DFT results

Crystal  Case  Theory  Remark  Result
α-cristobalite SiO2(101) with 4.9 single silanols per nm²  C atom (in C3H9ClSbSiTe; bonded to 3 H and Si; one of 3 alike) of the adsorbed product of the step O-SbCl2* + Te(SiMe3)2 → O-SbCl(Te(SiMe3))* + SiMe3Cl (earlier: SbCl3 binds at O-H and loses Cl as HCl), coverage 0.61 per nm²  PBEsol ΔSCF on r²SCAN+rVV10 geometries  not checked against measurements; the product may have lower forms; less sure, as electrons probably drifted into a level that the hole pulls down  core-level C 1s binding-energy shift (relative to C bonded to 3 H and Si in gaseous Te(SiMe3)2) -0.31 eV
surface-hydroxylated m-ZrO2(-111) (4.5 OH_br/nm²)  C atom (in C6H5S; bonded to H and 2 C; one of 5 alike) of reacted PhSH (split into C6H5S (on Zr) and H (on O)), surface concentration Γ = 0.75 nm⁻²  PBEsol ΔSCF on r²SCAN+rVV10 geometries  not checked against measurements; other products may be lower  core-level C 1s binding-energy shift (relative to C bonded to H and 2 C in gaseous PhSH, a mean over 5 such atoms) -1.39 eV